With r²SCAN, we obtain for the neutral point defect Hf_Fe (14-fold site) in Hf3TaFe4 (No. 123) (calculated in a cell of 32 atoms) (remark: doubtful) an electronic DOS in a window of about ±0.4 eV centered on the Fermi energy of 0.615 states/eV per atom, a spin polarization ratio near the Fermi energy of 17.12 %, a M_tot per cell of 7.235 μB and a highest spin moment of any atom of 1.692 μB.
Calculations on the point defect In_Sb in Pt5SnSb (No. 123) (site fraction 1/4) with r²SCAN (remark: doubtful: the average over energy may be far from the value at the Fermi level itself, and can even change the other way) yield an electronic DOS in a window of about ±0.4 eV centered on the Fermi energy of 0.296 states/eV per atom.
With r²SCAN, we obtain for Pb substituting for Cu in CaScCuSe3 (Cmcm) (1 in 6) (remark: doubtful) an energy of substitution of 3.38 eV.
With PET-OMAD-S (machine-learned potential), we obtain for ScRh2Si (No. 139) (remark: without LO-TO splitting) a highest Γ-point phonon frequency of 320 cm⁻¹.
With rMS-RPBEl, we obtain for IrNi7GeSi7 (No. 6) (remark: doubtful: it includes the strain energy of another functional's geometry) a formation energy per atom of -0.49 eV per atom.
Calculations on the (11-20) surface of HgZn2Se2Te (P3m1) (4.2 Å film) with HSE yield a theoretical electronic band gap of 2.69 eV.
With TM, we obtain for the point defect Ti_V (site 2 of 3) in V2O3 (No. 148) (doped with 6.25% titanium) (remark: doubtful: the cells may be in different spin or electronic states, so their differences needn't come from the stated change) an electronic DOS in a window of about ±0.4 eV centered on the Fermi energy of 0.568 states/eV per atom, a spin polarization ratio near the Fermi energy of 38.29 % and a M_tot per cell of 14.69 μB.
Calculations on NaLiMnBr2Cl2 (Pm) with DFT-LDA yield a highest spin moment of any atom of 4.292 μB.
With GGA-PBEsol, we obtain for the (0001) surface plane of MnFe3 (No. 194) (9.7 Å thick film) (remark: doubtful) an electronic DOS in a window of about ±0.2 eV centered on the Fermi energy of 1.122 states/eV per atom, a spin polarization ratio near the Fermi energy of -14.59 % and a highest spin moment of any atom of 2.150 μB.
Calculations on the (11-20) surface plane of BaHfP2 (No. 166) (9.7 Å thick film) with r²SCAN yield a work function of 3.28 eV.
Calculations on the neutral point defect Si_Ge (site 2 of 5) in Ge5Si4C (No. 44) (50-atom host supercell, chemical potentials taken from the elemental phases) with r2SCAN+SOC (remark: doubtful: it includes the strain energy of another functional's geometry) yield a formation enthalpy of -0.08 eV.
Calculations on Ga3AlP4 (P3m1) with N12-SX yield a theoretical width of the largest electronic gap close to EF of 2.290 eV and a theoretical energy of the lowest unoccupied state relative to the highest occupied state of 2.290 eV.
Calculations on LaRhSn2 (No. 63) with SevenNet-l3i5 (machine-learned potential) yield a volume per atom of 25.3 Å3/atom.
Calculations on YAuAgAl (No. 216) with TASK yield an electronic DOS in a window of about ±0.2 eV centered on the Fermi energy of 0.337 states/eV per atom and a mean Fermi velocity ⟨vF⟩ of 7.806 10⁵ m/s.
With GGA-PBEsol, we obtain for the neutral point defect Va_Mg (site 1 of 3) in Mg6CrNiO8 (No. 123) (calculated in a cell of 32 atoms) an electronic DOS in a window of about ±0.4 eV centered on the Fermi energy of 0.166 states/eV per atom, a spin polarization ratio near the Fermi energy of -14.42 %, a M_tot per cell of 9.097 μB and a highest spin moment of any atom of 2.620 μB.
Calculations on the (100) surface of RuRh8 (I4/mmm) (16.0 Å film) with HSE yield an electronic DOS in a window of about ±0.2 eV centered on the Fermi energy of 0.817 states/eV per atom.
Calculations on Sn substituting for Ge in FeGaGe (Fddd) (25% Sn) with HSE03 yield an electronic DOS in a window of about ±0.4 eV centered on the Fermi energy of 0.355 states/eV per atom, a spin polarization ratio near the Fermi energy of -6.92 %, a M_tot per cell of 10.45 μB and a highest spin moment of any atom of 2.959 μB.
With GGA-PBEsol, we obtain for the (001) surface of rock-salt CrN (Fm-3m) (18.2 Å film) (remark: not the ground state; doubtful: the cell isn't fully relaxed) an electronic DOS in a window of about ±0.2 eV centered on the Fermi energy of 0.936 states/eV per atom, a spin polarization ratio near the Fermi energy of 37.57 % and a highest spin moment of any atom of 2.072 μB.
Calculations on Y6Si2CI6 (No. 12) with SevenNet-l3i5 (machine-learned potential) (remark: doubtful: it includes the strain energy of another functional's geometry) yield a formation energy per atom of -1.17 eV per atom.
With HSE, we obtain for the (010) surface plane of VTaO4 (No. 14) (7.0 Å thick film) a surface formation energy of 1.23 J/m2.
With PET-OMAD-S (machine-learned potential), we obtain for Cs2KRbTe4Se2 (Cm) (remark: doubtful: it relaxed to a cell whose proportions differ from the given one's by over 8%) a Hill shear modulus of 6.84 GPa, a Young's modulus (Voigt–Reuss–Hill average) of 17.82 GPa, a maximum phonon frequency at Γ (simulation cell) of 184.5 cm⁻¹, an excess enthalpy over a mechanical mixture of Cm Cs2KRbTe6 and Cm Cs2KRbSe6 of 47.31 meV per atom, a Poisson's ratio from the Hill-averaged bulk and shear moduli of 0.302 and a polycrystalline P-wave velocity of 2.291 km s⁻¹.
Calculations on the neutral point defect Fe_Sb (next to 2 Co and 1 Fe) in FeCoSb4 (No. 10) (calculated in a cell of 24 atoms) with GGA-PBEsol yield an electronic DOS in a window of about ±0.4 eV centered on the Fermi energy of 0.650 states/eV per atom, a spin polarization ratio near the Fermi energy of -7.32 %, a M_tot per cell of 5.385 μB and a highest spin moment of any atom of 2.851 μB.
Calculations on the point defect Hf_Cu in La2Cu2O5 (No. 55) (site fraction 1/8) with GGA-PBEsol yield an electronic DOS in a window of about ±0.4 eV centered on the Fermi energy of 0.206 states/eV per atom.
With r²SCAN, we obtain for MoFe4 (No. 2) (remark: doubtful) a theoretical electronic band gap of 0.00 eV.
Calculations on the (010) surface plane of BeCdSe2 (No. 26) (13.9 Å thick film) with r²SCAN yield an ionization energy of 5.70 eV.
With r²SCAN, we obtain for Pt2Cu5Ge (No. 55) an electronic DOS in a window of about ±0.4 eV centered on the Fermi energy of 0.315 states/eV per atom.
Calculations on the point defect Ni_Al (site 2 of 3) in SrGa2Al6 (No. 123) (site fraction 1/24) with r²SCAN yield a lattice parameter a of 4.113 Å, a c of 9.806 Å, a doped-site bond distance d_avg, averaged over the 12 nearest neighbours of 2.804 Å and a relative change in volume per atom of -1.401 %.
Calculations on the neutral point defect Va_Ru in SrRuO3 (No. 167) (30-atom host supercell, chemical potentials taken from the elemental phases) with GGA-PBEsol (remark: doubtful) yield a formation enthalpy of 1.42 eV.
With DFT-LDA, we obtain for a freestanding sheet of PoBiBr (No. 156) (thickness 1 layer) (remark: doubtful) an electron affinity χ of 4.37 eV.
Calculations on GaAl2PSb2 (No. 8) with PET-OMAD-S+D3(BJ) (machine-learned potential) (remark: without LO-TO splitting) yield a highest Γ-point phonon frequency of 419 cm⁻¹.
With GGA-PBEsol, we obtain for the neutral point defect Va_V in Ta5VCN5 (No. 156) (48-atom host supercell, chemical potentials taken from the elemental phases) a formation enthalpy of 4.06 eV.
Calculations on the point defect Hf_In (site 1 of 6) in In6GaAs5Sb2 (No. 8) (site fraction 1/18) with r²SCAN yield a lattice parameter a of 7.572 Å, a length of lattice vector b of 4.363 Å, a c of 25.26 Å, a doped-site bond distance d_avg, averaged over the 4 nearest neighbours of 2.712 Å and a relative change in volume per atom of 0.275 %.